Simulation summary

Calculations on the band of the Si-O stretch of O bonded to Hf and Si (mixed with the Hf-O stretch of O bonded to Hf and Si; one mode per cell) at the reacting site after the step O-H* + Hf(NEtMe)4 → O-Hf(NEtMe)3* + HNEtMe on Si(100)-(2×1) surface made up of H–Si–Si–OH dimers with all OH groups on one side of the row (1.2 nm² per periodic cell) with rev-vdW-DF2 (remark: the product may have lower forms) yield a mean length of the stretching bonds of 1.654 Å.

Calculations on the band of the Si-O stretch of OH bonded to Si (mixed with the motion of the slab's own bonds; 4 modes per cell) at the reacting site before the step O-H* + SiMe3(NMe2) → O-SiMe2(NMe2)* + CH4 on a-SiO2 surface at a coverage of 4.1 OH/nm² (1.5 nm² per periodic cell) with r²SCAN+rVV10 (remark: one small patch, and a learned potential made the glass) yield a mean length of the stretching bonds of 1.619 Å, a Cartesian force constant between the bond's two atoms (along the bond) of 28.0 eV/Å² and a share of the named motion in the band of 62 %.